1. cubic KHF2 (potassium bifluoride) (space group Pa-3, no. 205): HSE calculated minimum direct band gap 9.17 eV
2. crystal of ZnTe grown under hydrogen at 10^0 bar, anion share 0.2 and a temperature of 1000 °C, with arsenic doping of 10^19.3 per cm³: HSE (33% exact exchange) defect energies in mass action log10 of the hole concentration in cm⁻³ 19.29, log10 concentration at the solubility limit (at./cm³) 19.83, supersaturation expressed as a chemical potential difference -0.254 eV